First-principles data

| formula | symmetry | system | method | remark | energy of formation [eV] |
|---|---|---|---|---|---|
| NbRuCoNi | Pmmm | neutral vacancy on the cobalt sublattice (V_Co), 32-atom host supercell, chemical potentials taken from the elemental phases | PBEsol | - | 1.97 |
| Nb3Ge2 | P4/mbm | neutral vacancy on the niobium sublattice (V_Nb) (4-fold site), supercell of 30 atoms, under germanium-rich conditions | PBEsol | - | 1.20 |
| V3C2 | R-3c | neutral hydrogen interstitial defect (H_i), supercell of 40 atoms, under vanadium-rich conditions | HSE06 | doubtful: it includes the strain energy of another functional's geometry | -0.05 |
| InGa6As7 | R3m | neutral vacancy on the gallium sublattice (V_Ga) (site 4 of 6), 42-atom host supercell, chemical potentials taken from the elemental phases | PET-OMat-S (machine-learned potential) | - | 2.99 |
| In6AlSb7 | Imm2 | neutral native aluminum interstitial (Al_i), 28-atom host supercell, chemical potentials taken from the elemental phases | PET-OMat-S (machine-learned potential) | - | 1.47 |
| TaVMo6 | P4/mmm | neutral vanadium-on-molybdenum antisite (site 2 of 3), 32-atom host supercell, chemical potentials taken from the elemental phases | BEEF-vdW | doubtful: it includes the strain energy of another functional's geometry | -0.13 |
| CaZn4Si3 | P4/mmm | neutral native silicon interstitial (Si_i), 32-atom host supercell, chemical potentials taken from the elemental phases | PBEsol | - | 2.21 |
| Zn3Ga2Se6 | R3 | neutral vacancy on the zinc sublattice (V_Zn), 44-atom host supercell, chemical potentials taken from the elemental phases | PBEsol | - | 2.52 |
| NiAgCu6 | Pm | neutral B interstitial, 32-atom cell, from the pure elements | PBEsol | - | 0.85 |
| Pb5SSe3Te | Cm | neutral vacancy on the lead sublattice (V_Pb) (next to 2 S, 3 Se and 1 Te), 30-atom host supercell, chemical potentials taken from the elemental phases | r2SCAN+rVV10 | doubtful | 2.17 |
| SrIr6SiAs3 | P-6m2 | neutral vacancy on the arsenic sublattice (V_As), 33-atom host supercell, chemical potentials taken from the elemental phases | r2SCAN+SOC | doubtful: it includes the strain energy of another functional's geometry | 2.24 |
| Ta2W2S3Se5 | P3m1 | neutral selenium-on-sulfur antisite (Se_S) (site 2 of 3), 36-atom host supercell, chemical potentials taken from the elemental phases | HSE06 | doubtful: it includes the strain energy of another functional's geometry | 0.28 |